Computed values

compound & symmetry & case & theory & remark & result \\
\hline
IGZO & P2/m & Li–Li complex (Li_Zn–Li_Zn), ordered cations, spin moment of 1 μB in the -1 charge state and 0 μB in the -2 charge state & DD-r2SCAN & the pair isn't bound at some charges & offset ΔQ of the potential energy curve minima for charge states -1 and -2 4.74 amu^½ Å; largest atomic displacement between the -1 and -2 charge states 0.35 Å \\
the gas-phase silylation Cu(iPr-amd) + SiH2Cl2 → Cu(SiHCl2) + HiPr-amd & - & HiPr-amd: N,N'-diisopropylacetamidine, iPr-amd: N,N'-diisopropylacetamidinate & ωB97X-D3(BJ) & - & activation entropy at 298 K and 1 bar relative to the separated reactants on the singlet surface -181.7 J/(mol K); zero-point vibrational energy contribution to the enthalpy of activation from separated reactants along the singlet path -2.9 kJ/mol \\
AlH3Cl* → AlH2Cl* + H* on D0₂₃-ZrAl3(110), Al-terminated & - & - & RPBE//rev-vdW-DF2 & this method puts whole depositions too far uphill & energy of reaction with all species adsorbed separately -0.39 eV \\
carbon-depositing step CCHCHC* → CHCHC* + C* on the (100) face of rhodium & - & - & r2SCAN+rVV10//rev-vdW-DF2 & not checked against measurements & energy of reaction with all species adsorbed separately -0.02 eV \\
amorphous InGaZnO_x (In/Ga/Zn molar ratio 4/1/1) & - & O atom (bonded to 2 In and 1 Ga; 3.11 Å from the defect) (the lower in coupling of 2 such) at an O vacancy (charge +2; the missing O was bonded to 3 In; nearest metals In at 2.3 Å, In at 2.5 Å, In at 2.8 Å, In at 3.0 Å and In at 3.1 Å) & r2SCAN & such values missed their lab check; a learned potential made the glass & ¹⁷O quadrupole coupling C_Q (eQV_zz/h) 4.90 MHz; electric field gradient asymmetry parameter 0.81 \\
HfSiO4 & I41/amd & F on O's site next to N on O's site, charge 0, atom: F with 1 Si at 1.72 Å and 2 Hf at 2.20 to 2.60 Å, part of the defect & r2SCAN & - & ground-state Bader charge of F -0.86 e \\
AlTiN2 & I41/amd & C hopping between interstitial positions, resting state: C_N + kicked-out N & PBEsol on rescaled r2SCAN geometries & not checked against measurements & activation barrier for 3D migration neglecting zero-point vibrational energy 2.33 eV; energy barrier to diffusion in 3D with zero-point vibrational energy from r2SCAN 2.28 eV \\
reaction Ge(OH)3-OH + F⁻ (Ge–O cleavage, aq) & - & 3 extra explicit H2O, [etchant] = 1 M, associative pathway & ωB97M-V/C-PCM//B3LYP-D4 & this method missed its lab check; the change with temperature is unreliable & log10(k_Eyring/s⁻¹) per bond at 80 °C with 1 mol/L etchant 3.2 \\
HfO2 & P42/nmc & Li on Hf's site & DD-RSH-CAM & not converged with the cell's size & (+/2+) charge transition level above the VBM 1.53 eV; (+/2+) charge transition level below the CBM 5.82 eV; (−/+) charge transition level above the VBM 2.34 eV; (−/+) charge transition level below the CBM 5.01 eV; (3−/−) charge transition level above the VBM 2.42 eV; (3−/−) charge transition level below the CBM 4.93 eV \\
the gas-phase ligand exchange SnCl2 + SiH2Cl2 → SnHCl + SiHCl3 & - & - & ωB97X-D3(BJ) & - & Sn–Cl interatomic distance for the bond that reacts in the first reactant 2.35 Å; Sn–Cl Mayer bond order in the first reactant (reacting bond) 1.01; Hirshfeld stockholder charge of the first reactant's tin atom 0.49 e; reacting Si-H bond distance in reactant 2 1.47 Å; Mayer bond index for the Si-H bond that reacts in the second reactant 0.94; Hirshfeld atomic charge q(Si) in the second reactant 0.35 e \\
amorphous InGaZnO_x (In/Ga/Zn molar ratio 2/1/3) & - & O atom (bonded to 1 In and 3 Zn; 3.40 Å from the defect) at interstitial H (charge -1; as H on metal; nearest metals Zn at 1.7 Å, Ga at 1.8 Å, In at 2.6 Å, Ga at 3.0 Å and Zn at 3.0 Å) & r2SCAN & not checked against measurements; a learned potential made the glass; usually not the lowest form at this charge; without the cell's charged background, about 0.2 eV higher per unit of positive charge; with the core hole its sign may differ & ΔEB(O 1s, initial state) with respect to the pristine-film O average 0.00 eV; initial-state O 1s core-level binding energy shift relative to the same atom in the defect-free structure -0.06 eV \\
reconstructed variant of F-bearing amorphous SiO2 & - & one impact of a neutral 25 eV Kr atom, perpendicular impact, aimed 0.56 Å laterally from a F atom 1.4 Å beneath the top and 0.92 Å from a Si atom 2.3 Å beneath the top, 0 K slab, at the instant of greatest force on the projectile & r2SCAN molecular dynamics & the total energy wasn't well conserved; one trajectory, not a mean; a learned potential made the glass & kinetic energy carried by the projectile 15.40 eV \\
V diffusion in bulk hcp Ru & - & - & RPBE & the same calculation in r2SCAN missed its lab check & Em of the substitutional V–Ru vacancy pair 2.00 eV \\
diamond cubic silicon & Fd-3m & Au–Li complex (Au_Si–Li_i), charge +1, spin 3/2, about C3v symmetry, nucleus: Li with 9 Si at 2.45 to 2.77 Å and 1 Au at 2.47 Å, part of the defect, 2.47 Å from the atom with the most spin & PBEsol on HSE06 geometries & the ground state is unsure & ⁷Li isotropic hyperfine coupling constant 3.64 MHz; axial component b of the ⁷Li hyperfine tensor (A∥ = A_iso + 2b) 0.36 MHz; ⁷Li quadrupole coupling constant (QCC) 0.10 MHz; net spin within the atom's Voronoi cell 0.059 electrons \\
Si2Cl6(ads) → SiCl2SiCl3(ads) + Cl(ads) on Si-terminated IrSi(011), axes b < a < c, at an F precoverage of 5.1 nm⁻² & - & A = 1.57 nm² & RPBE//rev-vdW-DF2 & the saddle has no imaginary mode on a rigid slab & transition-state energy relative to the gas-phase reactant 3.05 eV \\
TaI5/SiH2Cl2 thermal ALD of TaSi2 (TaI5 dosed first) on Si-terminated TaSi2(10-12) & - & doses: 10 Pa for 2 s then 100 Pa for 10 s, with 5 s purges & a mean-field microkinetic model on r2SCAN+rVV10//rev-vdW-DF2 (worse than guessing on published processes) & this model missed its lab check; growth from the precursor alone may be false; some by-products' volatility is assumed; etching; that may be false, as this functional puts deposition too far uphill; the amount may depend on the film's assumed reach & net growth per cycle (GPC) of Si at 300 °C -1.3 atoms/nm²; net growth per cycle (GPC) of Ta at 300 °C -0.66 atoms/nm² \\
gas-phase abstraction reaction of CrO2Cl2 with SiH3 to give CrO2Cl and SiH3Cl & - & - & ωB97X-D3(BJ) & - & Hirshfeld atomic charge of chromium in product 1 0.77 e; interatomic distance R(Si-Cl) of the newly created bond in the second product 2.05 Å; Mayer bond order of the new Si-Cl bond in the second product 1.13; Hirshfeld partial charge q(Si) in the second product 0.34 e \\
Hf2Si2O5N2 glass & - & reaction Si-N + HBr → Si-Br + H-N of one molecule with one Si-N bond, at one 1.75 Å bond picked for a low transition state and as typical, with the attacked Si bonded to 2 O and 2 N, and the leaving N to 3 Si at angles of 110° and 120° to the bond & r2SCAN on r2SCAN+rVV10 geometries & the same calculation in r2SCAN+rVV10 missed its lab check on reaction energies; a learned potential made the glass; other bonds change too; the search is unsure in glasses with a metal; the attacked bond doesn't fully break & energy change on reaction, starting from the free gas and the gas-free glass (negative when favoured) 1.33 eV \\
bixbyite (Ia-3) In2O3 with a hydroxylated (111) face carrying bridging OH at an areal density of 3.4 nm⁻² & - & surface In atom (bonded to 5 O, and to N of the adsorbate; 1.1 Å below the adsorbate-free surface's top heavy atom; one of 2 alike) beside the adsorbed product of the step O-H* + Ti(NMe2)4 → O-Ti(NMe2)3* + HNMe2, θ = 0.56 nm⁻² & HSE06 ΔSCF on r2SCAN+rVV10 geometries & its lab check passed, but had no case like this; its calibration, in a metal, may not carry over; the product may have lower forms & In 3d5/2 BE (vs. E_vac of the adsorbate-free surface, one-point calibration to experiment) 448.13 eV \\
dititanium nitride & P42/mnm & He hopping between interstitial positions, fast axis [001], p(He) = 1 bar, dilute-limit approximation, compound formation neglected & PBEsol + harmonic transition-state theory on rescaled r2SCAN geometries and vibrations & not checked against measurements; in at least one functional the barrier is too small to resolve; rough, as the barrier is comparable to kT & base-10 logarithm of the permeability in atoms per meter per second at 100 °C -24.0; base-10 logarithm of the permeability in atoms per meter per second at 400 °C -6.1; base-10 logarithm of the permeability in atoms per meter per second at 800 °C 2.2 \\
gaseous Os(C10H14)(acac)2 (C10H14 has SMILES CC1=CCC2C=CCC1C2) & - & from the crystal with space group P21/c, 4 formula units per primitive cell, hypothetical packing copied from the Ru analogue & r2SCAN on an unrelaxed geometry taken from a crystal & - & energy of S = 1 above S = 0 214 kJ/mol \\
silicon carbide & F-43m & under equibiaxial tensile strain in the (110) plane, relaxed along the normal & r2SCAN & - & ρv² of the softest acoustic branch as q → 0 (ε_biaxial = 14%) 44.4 GPa \\
zircon-type ZrSiO4 & - & P–H complex (P_Si–H_i), charge -2, C1 symmetry, local vibrational mode: the highest of 2, mainly a stretch of P-H & r2SCAN & the structure may be metastable in r2SCAN & wave number within the harmonic approximation 2552 cm^-1; wavenumber ν̃ in the harmonic approximation for ²H on the defect's H site 1832 cm^-1 \\
aqueous-phase [Zr(C4H4O4)(OH)2(H2O)2] & - & distorted octahedral, singlet, ligand bound by 2 carboxyl O; ligand, in any protonation state: succinate & B3LYP-D4/C-PCM with no outer waters & - & O–H bond length for the most positively charged H 0.972 Å; zero-point energy 408.2 kJ/mol; CN of Zr 6 \\